Gd2Al3(001) slab in Fdd2, orthorhombic
functional: DFT (r2SCAN)
surface energy σ: 1.30 J m⁻²